{"formula": "gaseous P(NEt2)2(OH)", "case": "name: bis(diethylamino)(hydroxy)phosphine", "xc": "ωB97X-D3(BJ)", "min. P-N distance (centre to ligand) [Å]": 1.672, "center-to-ligand d_max(P–N) [Å]": 1.709, "distance between P and O [Å]": 1.665, "∠N–P–N [°]": 100, "N-P-O bond angle (min.) [°]": 94, "widest angle at phosphorus between P–N and P–O bonds [°]": 105}